Relaxed structures from a DFT study of Gd on Al's site in YAl3N4 (Cm)

They can include metastable forms and reference structures, such as a clean host or a free molecule. Learned potentials proposed many of the starting structures, and made any amorphous part.

A periodic cell (Al26GdN36Y9), relaxed in r2SCAN with forces of up to 0.21 eV/Å left:
72
Lattice="0 -9.8123 0 9.1326 0 5.0285 -8.6343 -4.9061 5.0669" pbc="T T T"
Y 0.043 -9.812 0.033
N 0.156 -4.904 1.315
N 0.149 -8.169 1.383
N 0.145 -1.636 1.386
Al 1.867 -4.902 2.044
Al 1.906 -8.113 2.054
Al 1.902 -1.692 2.054
Al -1.432 -8.153 2.376
Al -1.323 -4.902 2.439
Al -1.435 -1.648 2.381
N -1.512 -9.805 3.299
N 4.745 -8.18 3.371
N -1.216 -6.55 3.41
N 4.707 -4.902 3.431
N -1.218 -3.254 3.408
N 4.744 -1.622 3.37
N -4.727 -9.807 3.915
N 1.49 -7.943 3.897
N 1.269 -4.9 3.903
N 1.487 -1.861 3.899
N 7.18 -6.551 3.987
N -4.602 -6.532 3.973
N -4.601 -3.269 3.972
N 7.177 -3.252 3.987
Al 6.329 -8.186 4.43
Al 0.423 -6.493 4.422
Al 0.419 -3.311 4.424
Al 6.327 -1.617 4.429
Al -5.529 -11.468 4.468
Gd 0.418 -9.808 4.537
Al -5.529 -8.148 4.469
Al -5.503 -4.901 4.473
Al 6.309 -4.903 4.483
Y -2.864 -9.808 5.038
Y 3.167 -4.902 5.011
Y -2.667 -13.071 5.061
Y 3.346 -8.132 5.06
Y -2.667 -6.544 5.06
Y 3.345 -1.678 5.058
N -2.537 -11.416 6.391
N 3.284 -9.811 6.365
N -2.537 -8.199 6.391
N 5.948 -8.151 6.434
N 3.354 -6.493 6.402
N -2.539 -4.902 6.388
N 3.354 -3.313 6.401
N 5.947 -1.65 6.432
N -5.778 -11.419 6.472
N -5.776 -8.197 6.473
N 0.103 -6.545 6.503
N -5.817 -4.903 6.502
N 6.04 -4.902 6.507
N 0.102 -3.259 6.504
N 0.087 -9.808 6.852
Al 5.037 -9.807 7.115
Al 5.052 -6.502 7.131
Al -0.843 -4.902 7.14
Al 5.052 -3.3 7.129
Al -0.877 -11.438 7.216
Al -0.876 -8.177 7.217
Al -4.025 -11.44 7.496
Al -4.026 -8.176 7.498
Al 1.868 -6.529 7.494
Al -4.043 -4.901 7.47
Al 1.868 -3.277 7.493
Al 1.895 -9.808 7.587
N 2.006 -11.486 8.507
N 2.006 -8.131 8.507
N 2.002 -4.902 8.493
N -1.388 -4.901 9.019
Y 0.495 -11.455 10.09
Y 0.496 -8.161 10.088

A periodic cell (Al26GdN36Y9, charge +2), relaxed in r2SCAN with forces of up to 0.29 eV/Å left:
72
Lattice="0 -9.8123 0 9.1326 0 5.0285 -8.6343 -4.9061 5.0669" pbc="T T T"
Y 0.043 -3.133 0.039
Y -0.06 -9.795 0.144
N 0.135 -4.803 1.3
N 0.189 -8.142 1.464
Al 2.164 -1.607 1.712
N 0.328 -1.546 1.715
Al 2.013 -7.93 2.033
Al 1.845 -4.807 2.059
Al -1.529 -8.009 2.282
Al -1.342 -4.849 2.45
Al -1.487 -1.726 2.421
N -1.744 -9.751 3.032
N 4.74 -8.145 3.367
N -1.203 -6.502 3.41
N 4.746 -4.889 3.425
N 4.622 -1.655 3.406
N -1.273 -3.244 3.51
Gd 0.417 -9.64 3.757
N 1.614 -7.722 3.866
N -4.668 -6.556 3.944
N 1.249 -4.7 3.93
N -4.646 -3.297 3.945
N -4.599 -9.831 3.959
N 7.228 -3.223 3.986
N 7.167 -0.035 4.013
Al -5.49 -11.444 4.437
Al -5.51 -8.243 4.358
Al 6.328 -8.134 4.399
Al 0.441 -6.392 4.414
Al -5.537 -4.904 4.414
Al 6.352 -4.904 4.465
Al 6.238 -1.637 4.49
Al 0.267 -3.281 4.711
N 0.976 -11.353 5.016
Y -2.68 -9.846 5.047
Y -2.73 -6.573 5.004
Y 3.174 -4.984 4.983
Y -8.575 -11.413 5.066
Y 3.368 -8.216 5.118
Y -2.786 -3.33 5.114
Y 3.192 -1.724 5.138
N 0.447 -10.421 6.173
N -2.516 -11.468 6.39
N -5.756 -11.304 6.437
N 3.52 -9.908 6.417
N -5.746 -8.177 6.417
N -2.529 -8.198 6.393
N 5.944 -8.058 6.354
N 3.313 -6.538 6.418
N -2.567 -5.007 6.417
N 3.311 -3.414 6.415
N 6.002 -1.76 6.421
N -5.757 -14.617 6.518
N 0.102 -6.538 6.517
N 6.043 -4.908 6.49
N 0.04 -3.458 6.668
Al -0.824 -11.61 7.133
Al 5.018 -6.484 7.093
Al 5.025 -3.342 7.109
Al 5.257 -9.831 7.162
Al -0.905 -4.964 7.221
Al -0.999 -7.864 7.258
Al 1.988 -9.968 7.446
Al -4.003 -11.405 7.492
Al -4.022 -8.197 7.502
Al 1.842 -6.591 7.499
Al -4.017 -4.898 7.536
Al 1.832 -3.38 7.536
N 1.933 -8.297 8.433
N 2.021 -11.543 8.494
N 1.912 -5.006 8.599
N -1.36 -11.425 8.992

A periodic cell (Al26GdN36Y9, charge -2, atomic moments summing to 1.1 μB), relaxed in r2SCAN with forces of up to 0.25 eV/Å left:
72
Lattice="0 -9.8123 0 9.1326 0 5.0285 -8.6343 -4.9061 5.0669" pbc="T T T"
Y 0.032 -9.81 0.053
N 0.145 -4.906 1.249
N 0.172 -8.137 1.351
N 0.176 -1.672 1.356
Al 1.82 -4.906 2.044
Al 1.91 -8.101 2.053
Al 1.913 -1.709 2.056
Al -1.441 -8.129 2.317
Al -1.442 -1.683 2.317
Al -1.346 -4.907 2.367
N -1.556 -9.811 3.066
N -1.247 -6.523 3.314
N -1.247 -3.29 3.312
N 4.713 -8.198 3.385
N 4.715 -1.616 3.383
N 4.627 -4.907 3.504
N 1.514 -7.931 3.888
N 1.179 -4.906 3.891
N 1.522 -1.883 3.893
N -4.605 -9.812 3.967
N -4.548 -6.535 3.996
N 7.164 -6.545 3.968
N -4.546 -3.275 3.996
N 7.165 -3.266 3.97
Al 6.307 -8.172 4.419
Al 0.365 -6.552 4.394
Al 0.368 -3.262 4.391
Al 6.309 -1.639 4.416
Al -5.451 -11.451 4.502
Gd 0.376 -9.817 4.469
Al -5.451 -8.172 4.502
Al -5.453 -4.905 4.51
Al 6.275 -4.905 4.477
Y 3.061 -4.904 5.035
Y -2.585 -13.019 5.074
Y -2.649 -9.811 5.052
Y 3.344 -8.141 5.095
Y -2.587 -6.607 5.074
Y 3.352 -1.669 5.097
N 3.359 -9.81 6.418
N 5.93 -8.117 6.393
N 3.351 -6.484 6.429
N -2.531 -4.906 6.376
N 3.351 -3.326 6.431
N 5.931 -1.693 6.391
N -5.799 -11.411 6.489
N -2.635 -11.41 6.477
N -5.799 -8.213 6.488
N -2.634 -8.215 6.479
N -5.81 -4.906 6.509
N 6.019 -4.906 6.478
N 0.111 -6.524 6.576
N 0.109 -3.287 6.574
N 0.14 -9.812 6.901
Al -0.895 -11.423 7.15
Al -0.894 -8.201 7.15
Al 5.061 -6.495 7.134
Al 5.062 -3.316 7.135
Al 5.147 -9.81 7.157
Al -0.846 -4.905 7.172
Al -4.1 -11.429 7.535
Al -4.1 -8.197 7.535
Al 1.884 -6.528 7.537
Al -4.041 -4.907 7.466
Al 1.883 -3.284 7.536
Al 1.938 -9.812 7.597
N 2.092 -11.483 8.523
N 2.091 -8.142 8.524
N 2.04 -4.905 8.549
N -1.412 -4.905 9.038
Y 0.504 -11.457 10.02
Y 0.506 -8.165 10.023

A periodic cell (Al26GdN36Y9, charge -1, atomic moments summing to 0.6 μB), relaxed in r2SCAN with forces of up to 0.26 eV/Å left:
72
Lattice="0 -9.8123 0 9.1326 0 5.0285 -8.6343 -4.9061 5.0669" pbc="T T T"
Y 0.056 -0.002 0.034
N 0.145 -4.908 1.325
N 0.155 -8.153 1.358
N 0.158 -1.66 1.365
Al 1.9 -8.102 2.056
Al 1.858 -4.908 2.056
Al 1.905 -1.713 2.058
Al -1.408 -8.15 2.375
Al -1.353 -4.906 2.429
Al -1.411 -1.661 2.374
N -1.435 -9.812 3.246
N 4.772 -8.156 3.356
N -1.252 -6.541 3.414
N 4.71 -4.906 3.425
N -1.249 -3.272 3.413
N 4.775 -1.657 3.352
N 1.447 -7.867 3.87
N 1.246 -4.91 3.907
N 1.46 -1.956 3.874
N -4.655 -9.81 3.95
N -4.607 -6.534 3.955
N 7.188 -6.546 3.977
N -4.604 -3.274 3.957
N 7.192 -3.263 3.978
Al 6.334 -8.179 4.436
Al 0.393 -6.48 4.42
Al 0.397 -3.338 4.419
Al 6.335 -1.632 4.431
Al -5.503 -11.459 4.472
Gd 0.527 -9.82 4.52
Al -5.503 -8.162 4.472
Al -5.513 -4.904 4.452
Al 6.306 -4.905 4.477
Y -2.744 -9.811 5.001
Y 3.322 -8.179 4.995
Y 3.157 -4.9 5
Y 3.334 -1.625 4.999
Y -2.69 -13.079 5.069
Y -2.694 -6.543 5.07
N -2.53 -11.412 6.382
N 3.339 -9.808 6.425
N -2.529 -8.212 6.38
N 5.974 -8.15 6.432
N 3.344 -6.512 6.375
N -2.567 -4.904 6.409
N 3.342 -3.294 6.378
N 5.973 -1.658 6.43
N -5.772 -11.417 6.466
N -5.77 -8.209 6.464
N 0.088 -6.544 6.513
N -5.838 -4.906 6.463
N 6.021 -4.904 6.487
N 0.086 -3.267 6.512
N 0.114 -9.812 6.851
Al 5.067 -9.808 7.121
Al 5.039 -6.521 7.106
Al 5.038 -3.287 7.107
Al -0.87 -11.435 7.205
Al -0.868 -8.186 7.204
Al -0.862 -4.905 7.154
Al -4.022 -11.426 7.485
Al -4.021 -8.198 7.484
Al 1.878 -6.537 7.479
Al -4.096 -4.905 7.503
Al 1.875 -3.27 7.479
Al 1.923 -9.811 7.587
N 2.03 -11.484 8.512
N 2.029 -8.136 8.512
N 1.994 -4.903 8.471
N -1.386 -4.905 9.031
Y 0.505 -11.449 10.073
Y 0.506 -8.175 10.077

A periodic cell (Al26GdN36Y9, charge +1, atomic moments summing to 0.5 μB), relaxed in r2SCAN with forces of up to 0.28 eV/Å left:
72
Lattice="0 -9.8123 0 9.1326 0 5.0285 -8.6343 -4.9061 5.0669" pbc="T T T"
Y -0.009 -9.776 0.105
N 0.141 -4.78 1.317
N 0.186 -8.117 1.44
N 0.272 -1.53 1.636
Al 2.141 -1.604 1.877
Al 2.01 -7.93 2.009
Al 1.85 -4.78 2.067
Al -1.52 -8.019 2.285
Al -1.493 -1.701 2.385
Al -1.334 -4.819 2.462
N -1.712 -9.745 3.041
N 4.736 -8.181 3.373
N -1.206 -6.482 3.397
N 4.749 -4.907 3.419
N 4.683 -1.678 3.394
N -1.253 -3.196 3.52
Gd 0.458 -9.701 3.696
N 1.596 -7.731 3.849
N -4.6 -9.829 3.949
N -4.633 -6.549 3.938
N -4.647 -3.285 3.913
N 1.234 -4.669 3.959
N 7.192 -0.06 4.015
Al -5.488 -11.443 4.441
Al -5.492 -8.224 4.388
Al 6.321 -8.178 4.418
Al 0.438 -6.391 4.411
Al -5.524 -4.908 4.424
Al 6.352 -4.918 4.465
Al 6.273 -1.677 4.459
Al 0.26 -3.213 4.764
Y -2.662 -9.889 5.026
Y -2.703 -6.607 5.013
Y 3.179 -4.968 4.974
Y 3.119 -1.698 5.029
Y -8.59 -11.381 5.075
Y 3.353 -8.198 5.108
Y -8.571 -8.02 5.096
Y -2.793 -3.356 5.09
N 0.869 -11.206 5.222
N -2.54 -11.513 6.393
N -5.751 -11.299 6.442
N 0.31 -10.288 6.429
N 3.475 -9.92 6.391
N -5.741 -8.166 6.412
N -2.513 -8.248 6.373
N 5.935 -8.077 6.364
N 3.329 -6.524 6.408
N -2.558 -5.022 6.408
N 3.294 -3.359 6.362
N 6 -1.756 6.401
N -5.748 -14.605 6.454
N 0.112 -6.579 6.501
N 6.039 -4.892 6.487
N 0.021 -3.462 6.703
Al 5.219 -9.841 7.142
Al 5.033 -6.481 7.096
Al 5.007 -3.312 7.078
Al -0.874 -11.621 7.192
Al -0.9 -8.057 7.175
Al -0.899 -5.009 7.221
Al -4.012 -11.429 7.498
Al 1.98 -9.959 7.48
Al -4.002 -8.208 7.485
Al 1.858 -6.588 7.493
Al -4.023 -4.924 7.515
Al 1.841 -3.358 7.521
N 1.973 -8.274 8.441
N 2.027 -11.544 8.518
N 1.948 -4.994 8.554
N -1.396 -11.467 9.033
N -1.367 -8.188 9.009

A periodic cell (Al26GdN36Y9), relaxed in r2SCAN with forces of up to 0.24 eV/Å left:
72
Lattice="0 -9.8123 0 9.1326 0 5.0285 -8.6343 -4.9061 5.0669" pbc="T T T"
N 0.076 -8.171 1.307
N 0.075 -1.649 1.308
N 0.178 -4.91 1.352
Al 1.771 -8.174 2.047
Al 1.77 -1.643 2.046
Al 1.871 -4.908 2.092
Al -1.313 -4.91 2.434
Al -1.349 -8.18 2.455
Al -1.348 -1.638 2.457
N -1.171 -6.544 3.408
N 4.756 -4.91 3.407
N -1.17 -3.277 3.407
N -1.233 -9.814 3.451
N 4.713 -7.92 3.645
N 4.713 -1.898 3.649
N 1.267 -8.187 3.917
N 1.268 -1.628 3.917
N -4.614 -9.814 3.991
N -4.655 -6.525 3.972
N 1.327 -4.908 3.963
N -4.656 -3.293 3.973
Al 0.389 -9.815 4.447
Al 6.36 -4.908 4.439
Al -5.511 -11.453 4.483
Al -5.513 -8.176 4.482
Al 6.339 -8.104 4.541
Al 0.419 -6.538 4.454
Al -5.593 -4.909 4.454
Al 0.42 -3.28 4.454
Al 6.338 -1.715 4.545
Y -2.683 -6.579 4.961
Y 3.279 -4.906 5.019
Y -2.685 -3.234 4.961
Y 9.083 -0.005 5.006
Y 3.143 -11.495 5.105
Y -8.584 -11.432 5.055
Y -2.695 -9.812 5.098
Y -8.583 -8.199 5.055
Y 3.145 -8.148 5.102
N -2.326 -4.907 6.171
N -2.557 -11.485 6.408
N 3.384 -9.819 6.392
N -2.559 -8.138 6.411
N 3.365 -6.511 6.409
N -6.074 -4.909 6.378
N 3.363 -3.313 6.411
N -5.82 -11.461 6.52
N 0.11 -9.815 6.495
N -5.819 -8.169 6.519
N 6.034 -8.172 6.548
N 0.158 -6.571 6.5
N 6.039 -4.909 6.493
N 0.16 -3.245 6.5
N 6.034 -1.647 6.551
Al -0.842 -11.461 7.141
Al 5.074 -9.816 7.147
Al -0.842 -8.168 7.14
Al 5.061 -6.534 7.131
Al -0.753 -4.908 7.091
Al 5.06 -3.285 7.131
Al -4.04 -11.405 7.524
Al 1.891 -9.815 7.491
Al -4.042 -8.227 7.526
Al 1.882 -6.543 7.493
Gd -4.004 -4.91 7.548
Al 1.882 -3.276 7.495
N 2.027 -11.446 8.464
N 2.026 -8.185 8.463
N 1.933 -4.911 8.452
N -1.364 -11.431 9.016
N -1.363 -8.196 9.016
N -1.538 -4.909 8.958

A periodic cell (Al26GdN36Y9, charge +2), relaxed in r2SCAN with forces of up to 0.36 eV/Å left:
72
Lattice="0 -9.8123 0 9.1326 0 5.0285 -8.6343 -4.9061 5.0669" pbc="T T T"
Y 0.121 -0.119 0.111
N 0.069 -8.167 1.312
N 0.157 -4.982 1.347
N -0.034 -1.857 1.351
Al 1.768 -8.197 2.034
Al 1.845 -4.949 2.107
Al 1.614 -1.791 2.105
Al -1.379 -8.21 2.401
Al -1.327 -4.963 2.424
Al -1.411 -1.702 2.514
Al 4.594 -3.47 2.584
N 5.157 -8.425 2.9
N -1.204 -9.831 3.419
N -1.203 -6.635 3.464
N 4.728 -5.123 3.459
N -1.27 -3.416 3.535
N 1.426 -8.2 3.947
N 4.638 -2.091 3.871
N -4.602 -9.772 3.971
N -4.52 -6.488 4.043
N 1.3 -4.932 3.971
N -4.662 -3.293 4.022
N 1.205 -1.672 3.954
N 7.28 -0.16 4.057
Al -5.514 -11.404 4.437
Al -5.613 -4.901 4.396
Al 0.416 -9.79 4.456
Al 6.537 -8.28 4.457
Al -5.491 -8.119 4.509
Al 0.471 -6.586 4.462
Al 6.343 -5.014 4.48
Al 0.37 -3.327 4.506
Al 6.328 -1.78 4.65
Y 3.513 -8.159 4.833
Y -2.67 -9.425 4.995
Y -2.502 -6.093 5.041
Y -2.753 -12.793 5.057
Y 3.233 -4.874 5.064
Y 3.031 -11.485 5.244
N -2.505 -11.1 6.289
N 3.38 -9.66 6.3
N 3.363 -6.608 6.314
N -6.272 -5.005 6.313
N 6.009 -8.192 6.43
N 0.129 -13.001 6.526
N -5.805 -11.491 6.496
N 0.098 -9.672 6.489
N -2.707 -7.728 6.459
N 0.023 -6.446 6.48
N 6.035 -4.951 6.501
N 3.361 -3.329 6.493
N -5.801 -8.187 6.596
N 5.993 -1.676 6.627
N -2.608 -4.26 6.868
Al -0.824 -11.32 7.1
Al 5.051 -9.812 7.122
Al 5.061 -6.558 7.127
Al -0.928 -8.046 7.162
Al 5.062 -3.315 7.173
Al -3.993 -11.429 7.327
Gd -4.314 -5.599 7.29
Al -0.734 -4.783 7.318
Al 1.906 -9.665 7.443
Al 1.862 -6.532 7.421
Al 1.857 -13.053 7.514
N 2.041 -11.348 8.394
N 1.915 -4.909 8.399
N 2.051 -8.085 8.49
N -1.371 -11.506 8.971
N -1.45 -8.28 9.002
Y 0.568 -11.481 10.034
Y 0.488 -8.301 10.022

A periodic cell (Al26GdN36Y9, charge -2), relaxed in r2SCAN with forces of up to 0.14 eV/Å left:
72
Lattice="0 -9.8123 0 9.1326 0 5.0285 -8.6343 -4.9061 5.0669" pbc="T T T"
Y 0.12 -0.003 0.069
N 0.025 -8.102 1.331
N 0.024 -1.714 1.33
N 2.378 -9.814 1.397
N 0.131 -4.91 1.352
Al 1.706 -8.151 2.088
Al 1.823 -4.909 2.095
Al 1.706 -1.663 2.086
Al -1.404 -8.156 2.462
Al -1.352 -4.909 2.455
Al -1.403 -1.66 2.463
N -1.237 -9.814 3.415
N -1.248 -6.532 3.45
N 4.731 -4.913 3.394
N -1.248 -3.285 3.447
N 4.742 -7.943 3.576
N 4.738 -1.882 3.581
N -4.709 -6.649 3.849
N -4.707 -12.982 3.852
N 1.22 -1.649 3.947
N -4.614 -9.813 3.978
N 1.222 -8.162 3.951
N 1.261 -4.907 3.964
N 7.245 -0.005 3.993
Al 0.362 -9.812 4.444
Al 6.333 -4.91 4.426
Al -5.521 -11.42 4.451
Al -5.522 -8.208 4.452
Al 6.361 -8.151 4.5
Al 0.354 -6.531 4.513
Al 0.353 -3.284 4.512
Al 6.36 -1.668 4.502
Al -5.381 -4.906 4.558
Y 3.162 -11.452 5.028
Y 3.166 -8.173 5.03
Y -2.803 -6.458 5.015
Y 3.227 -4.902 4.992
Y -2.799 -3.359 5.016
Y -2.689 -9.815 5.062
N 3.367 -6.53 6.325
N -2.097 -4.909 6.301
N 3.368 -3.277 6.33
N -2.577 -11.494 6.376
N 3.353 -9.813 6.383
N -2.577 -8.135 6.377
N -5.849 -11.454 6.53
N 0.077 -9.814 6.478
N -5.848 -8.176 6.531
N 6.016 -8.183 6.502
N 0.246 -6.6 6.546
N 6.022 -4.907 6.475
N 0.245 -3.218 6.543
N 6.015 -1.631 6.505
Al -0.857 -11.484 7.115
Al 5.051 -9.815 7.128
Al -0.857 -8.144 7.116
Al 5.047 -6.569 7.09
Al 5.049 -3.245 7.091
Al -0.593 -4.909 7.19
Gd -4.038 -4.912 7.396
Al -4.04 -11.408 7.506
Al 1.855 -9.814 7.464
Al -4.04 -8.228 7.508
Al 1.97 -6.557 7.522
Al 1.969 -3.258 7.521
N 2.009 -11.413 8.469
N 2.008 -8.216 8.469
N 2.029 -4.907 8.466
N -1.388 -11.427 8.99
N -1.39 -8.203 8.99
Y 0.513 -11.42 10.06
Y 0.511 -8.211 10.061

A periodic cell (Al26GdN36Y9, charge -2, atomic moments summing to 1.3 μB), relaxed in r2SCAN with forces of up to 0.25 eV/Å left:
72
Lattice="0 -9.8123 0 9.1326 0 5.0285 -8.6343 -4.9061 5.0669" pbc="T T T"
N 0.04 -8.125 1.328
N 0.04 -1.692 1.331
N 0.149 -4.909 1.376
Al 1.735 -8.177 2.075
Al 1.846 -4.908 2.11
Al 1.734 -1.638 2.077
Al -1.379 -8.163 2.473
Al -1.35 -4.91 2.457
Al -1.38 -1.657 2.475
N -1.226 -9.815 3.428
N -1.233 -6.532 3.449
N 4.756 -4.914 3.387
N -1.235 -3.289 3.45
N 4.777 -7.916 3.59
N 4.775 -1.914 3.597
N -4.691 -13.039 3.903
N 1.205 -8.152 3.932
N -4.691 -6.589 3.904
N 1.203 -1.661 3.934
N -4.605 -9.813 3.998
N 1.29 -4.906 3.978
N 7.215 -0.004 3.978
Al 0.384 -9.813 4.442
Al 6.351 -4.909 4.429
Al -5.511 -11.435 4.471
Al -5.512 -8.193 4.473
Al 6.368 -8.134 4.527
Al 0.374 -6.526 4.502
Al -5.499 -4.908 4.489
Al 0.374 -3.29 4.503
Al 6.368 -1.686 4.529
Y 3.152 -11.418 5.005
Y 3.154 -8.206 5.001
Y -2.756 -6.49 5.021
Y 3.267 -4.906 5.011
Y -2.757 -3.333 5.023
Y -8.598 -11.419 5.052
Y -2.674 -9.816 5.065
Y -8.6 -8.21 5.055
Y -8.544 -4.909 5.108
N 3.376 -6.54 6.347
N -6.215 -4.907 6.347
N -2.155 -4.912 6.287
N 3.374 -3.275 6.348
N -2.549 -11.49 6.376
N 3.359 -9.811 6.426
N -2.55 -8.143 6.378
N -5.832 -11.458 6.531
N 0.1 -9.815 6.492
N -5.831 -8.171 6.531
N 6.034 -8.178 6.534
N 0.218 -6.595 6.534
N 6.029 -4.909 6.476
N 0.217 -3.225 6.536
N 6.032 -1.636 6.535
Al -0.837 -11.475 7.127
Al 5.054 -9.813 7.136
Al -0.836 -8.156 7.128
Al 5.047 -6.563 7.102
Al 5.046 -3.252 7.103
Al -0.629 -4.91 7.177
Al -4.021 -11.407 7.507
Al 1.874 -9.814 7.49
Al -4.022 -8.231 7.509
Al 1.946 -6.564 7.493
Gd -4.041 -4.914 7.491
Al 1.945 -3.256 7.494
N 1.984 -4.911 8.423
N 2.02 -11.432 8.483
N 2.019 -8.199 8.485
N -1.362 -11.423 9.001
N -1.361 -8.207 9.002

A periodic cell (Al26GdN36Y9, charge -1, atomic moments summing to 0.7 μB), relaxed in r2SCAN with forces of up to 0.27 eV/Å left:
72
Lattice="0 -9.8123 0 9.1326 0 5.0285 -8.6343 -4.9061 5.0669" pbc="T T T"
N 0.073 -8.176 1.311
N 0.072 -1.644 1.312
N 0.171 -4.91 1.37
Al 1.769 -8.185 2.053
Al 1.868 -4.909 2.1
Al 1.767 -1.631 2.055
Al -1.331 -4.911 2.439
Al -1.351 -8.179 2.46
Al -1.35 -1.641 2.462
N -1.222 -9.815 3.443
N -1.18 -6.541 3.412
N 4.764 -4.914 3.382
N -1.183 -3.283 3.413
N 4.744 -7.881 3.615
N 4.74 -1.951 3.626
N 1.242 -8.169 3.918
N 1.237 -1.644 3.919
N -4.607 -9.815 4.01
N -4.652 -6.53 3.966
N 1.329 -4.907 3.972
N -4.654 -3.288 3.968
Al 0.396 -9.813 4.445
Al -5.589 -4.908 4.44
Al 6.358 -4.909 4.426
Al -5.51 -11.452 4.486
Al -5.51 -8.177 4.486
Al 6.336 -8.104 4.535
Al 0.415 -6.53 4.465
Al 0.413 -3.286 4.466
Al 6.334 -1.715 4.539
Y -2.685 -6.565 4.978
Y 3.298 -4.906 5.022
Y -2.687 -3.25 4.979
Y -8.588 -11.431 5.068
Y 3.147 -11.426 5.058
Y -2.676 -9.812 5.078
Y -8.588 -8.201 5.069
Y 3.154 -8.203 5.055
N -2.334 -4.908 6.197
N -2.542 -11.476 6.394
N -2.544 -8.149 6.397
N 3.365 -6.524 6.393
N -6.076 -4.908 6.351
N 3.366 -3.291 6.396
N -5.826 -11.46 6.518
N 0.115 -9.814 6.502
N 3.361 -9.814 6.464
N -5.826 -8.17 6.518
N 6.039 -8.172 6.549
N 0.155 -6.57 6.507
N 6.034 -4.91 6.48
N 0.156 -3.247 6.508
N 6.039 -1.644 6.552
Al -0.835 -11.459 7.139
Al 5.062 -9.814 7.148
Al -0.835 -8.168 7.14
Al 5.05 -6.543 7.12
Al -0.76 -4.908 7.102
Al 5.051 -3.274 7.121
Al -4.032 -11.4 7.505
Al 1.879 -9.815 7.517
Al -4.033 -8.237 7.507
Al 1.89 -6.551 7.481
Al 1.891 -3.269 7.483
Gd -4.048 -4.916 7.591
N 1.942 -4.911 8.434
N 2.019 -11.456 8.486
N 2.018 -8.176 8.486
N -1.352 -11.427 9.012
N -1.352 -8.202 9.013
N -1.524 -4.91 8.975
Y 0.472 -4.91 10.068

A periodic cell (Al26GdN36Y9, charge +1, atomic moments summing to 0.8 μB), relaxed in r2SCAN with forces of up to 0.17 eV/Å left:
72
Lattice="0 -9.8123 0 9.1326 0 5.0285 -8.6343 -4.9061 5.0669" pbc="T T T"
Y 0.114 -0.1 0.115
N 0.058 -8.148 1.324
N -0.036 -1.84 1.341
N 0.144 -4.986 1.38
Al 1.754 -8.193 2.045
Al 1.843 -4.954 2.116
Al 1.615 -1.792 2.085
Al -1.384 -8.168 2.427
Gd 4.235 -0.533 2.423
Al -1.352 -4.962 2.457
Al 4.598 -3.468 2.536
Al -1.41 -1.693 2.511
N 5.226 -8.357 2.902
N -1.186 -9.816 3.397
N 4.751 -5.136 3.422
N -1.254 -6.599 3.512
N -1.258 -3.378 3.516
N 4.667 -2.191 3.864
N 1.21 -1.67 3.94
N -4.613 -9.78 3.963
N 1.381 -8.164 3.956
N -4.541 -6.509 3.999
N 1.303 -4.922 3.981
N -4.665 -3.299 4.011
N 7.271 -0.159 4.067
Al -5.511 -11.415 4.437
Al 0.424 -9.782 4.443
Al -5.61 -4.918 4.408
Al 6.537 -8.264 4.453
Al -5.491 -8.126 4.488
Al 0.433 -6.558 4.48
Al 6.354 -5.004 4.462
Al 0.374 -3.316 4.502
Al 6.333 -1.808 4.635
Y 3.484 -8.146 4.821
Y -2.665 -9.485 4.968
Y 3.268 -4.832 5.033
Y -2.745 -12.871 5.054
Y 3.063 -11.444 5.199
Y -2.615 -6.163 5.169
N -2.484 -11.158 6.251
N 3.375 -9.636 6.324
N 3.354 -6.558 6.301
N -6.283 -5.003 6.296
N 6.011 -8.176 6.43
N -2.648 -7.869 6.446
N 0.131 -13.012 6.529
N -5.802 -11.496 6.498
N 0.12 -9.702 6.483
N 0.024 -6.457 6.495
N 6.025 -4.936 6.489
N 3.349 -3.294 6.484
N -5.821 -8.2 6.572
N 5.996 -1.667 6.62
N -2.588 -4.322 6.861
Al -0.816 -11.342 7.09
Al 5.05 -9.8 7.112
Al 5.047 -6.545 7.118
Al -0.896 -8.092 7.156
Al 5.048 -3.3 7.16
Al -3.968 -11.44 7.31
Al -0.734 -4.802 7.317
Al 1.907 -9.675 7.45
Al 1.866 -6.519 7.415
Al 1.858 -13.051 7.512
N 2.038 -11.351 8.408
N 1.911 -4.902 8.406
N 2.043 -8.085 8.478
N -1.349 -11.494 8.969
N -1.399 -8.292 9.004
Y 0.569 -11.464 10.045
Y 0.515 -8.305 10.043

A periodic cell (Al26GdN36Y9), relaxed in r2SCAN with forces of up to 0.19 eV/Å left:
72
Lattice="0 -9.8123 0 9.1326 0 5.0285 -8.6343 -4.9061 5.0669" pbc="T T T"
Y 0.038 -9.82 0.103
N 0.158 -4.908 1.338
N 0.14 -8.132 1.359
N 0.138 -1.687 1.361
Al 1.857 -8.164 2.068
Al 1.863 -4.907 2.08
Al 1.855 -1.65 2.068
Al -1.344 -8.165 2.461
Al -1.308 -4.907 2.469
Al -1.347 -1.65 2.461
N -1.212 -9.814 3.426
N 4.705 -8.185 3.449
N 4.724 -4.908 3.423
N 4.703 -1.629 3.448
N -1.208 -6.541 3.457
N -1.208 -3.274 3.456
N 1.314 -8.207 3.899
N -4.702 -6.532 3.949
N 1.279 -4.907 3.947
N -4.7 -3.282 3.95
N 1.313 -1.607 3.899
N -4.608 -9.811 3.996
N 7.137 -9.813 4.259
Al 0.414 -9.813 4.429
Al 0.429 -6.598 4.431
Al 0.429 -3.217 4.43
Al -5.52 -11.432 4.499
Al -5.523 -8.193 4.499
Al -5.575 -4.907 4.457
Al 6.327 -4.908 4.456
Al 6.288 -8.164 4.555
Al 6.289 -1.65 4.553
Y -2.769 -13.06 5.003
Y 3.189 -11.449 5.046
Y 3.192 -8.18 5.046
Y -2.77 -6.567 5.004
Y 3.21 -4.909 5.02
Y -2.677 -9.812 5.071
N -2.73 -4.907 6.312
N 0.292 -12.827 6.394
N -2.544 -11.469 6.399
N 3.369 -9.814 6.394
N -2.546 -8.157 6.399
N 0.29 -6.801 6.394
N 3.399 -6.535 6.36
N 3.4 -3.282 6.36
N -5.796 -11.448 6.526
N 0.118 -9.813 6.495
N -5.797 -8.179 6.526
N -5.885 -4.908 6.484
N 6.052 -4.907 6.514
N 6.012 -8.15 6.566
N 6.01 -1.662 6.564
Al -0.823 -11.403 7.107
Al -0.825 -8.224 7.106
Al 5.067 -6.528 7.127
Al 5.068 -3.285 7.127
Al 5.064 -9.812 7.155
Gd -0.696 -4.908 7.199
Al -4.021 -11.458 7.52
Al 1.882 -9.814 7.492
Al -4.022 -8.169 7.521
Al 1.942 -6.613 7.474
Al -4.115 -4.907 7.508
Al 1.944 -3.201 7.475
N 1.89 -4.907 8.408
N 2.022 -11.422 8.501
N 2.02 -8.205 8.499
N -1.431 -11.459 9.001
N -1.434 -8.166 9.001
Y 0.496 -11.442 10.079
Y 0.494 -8.184 10.077
